DFT results

## SnPb3Te4 [Pm-3m]
SG4 results
mean atomic volume: 32 Å³/atom

## Cu4TiTe4 [I-42m]
DFT-PBEsol results
formation enthalpy: -0.3 eV per atom

## Mg4SnS5 [Immm]
PET-OMAD-S (machine-learned potential) results
remark: without LO-TO splitting
highest-frequency Γ mode without LO–TO splitting: 326 cm⁻¹

## ScVB4 [P6/mmm]
PET-MAD-S 1.6 (machine-learned potential) results
formation enthalpy: -0.9 eV per atom

## RbNaO6 [C2/m]
DFT-r2SCAN results
lowest q = 0 optical phonon frequency ν_opt (minus sign if imaginary): -95.71 cm⁻¹

## Ga4Al3PAs6 [R3m], +1.5% axial strain in the [0001] direction
DFT-PBEsol results
lowest q = 0 optical phonon frequency ν_opt (minus sign if imaginary): 36.00 cm⁻¹

## orthorhombic Bi2SiO5 [Cmc2_1], (100) in-plane biaxial strain of -1%
HISS results
calculated smallest direct gap: 4.750 eV

## TaZrVN3 [P3], at the lattice parameters of TaNbVN3
vdW-DF-cx results
average DOS within approximately ±0.4 eV of the Fermi level: 0.332 states/eV per atom

## K2Li2SnTe4 [Fmm2], +3.6% biaxial strain in the (001) plane
HISS results
calculated smallest direct gap: 2.337 eV

## LaTaO4 [I4_1/a]
DFT-r2SCAN results
formation enthalpy: -3.6 eV per atom

## InGaN2 [P-4m2], pressure: 10 GPa
PET-OMat-S (machine-learned potential) results
mean atomic volume: 13 Å³/atom

## Hg4Se2STe [Amm2]
BEEF-vdW results
mean atomic volume: 32 Å³/atom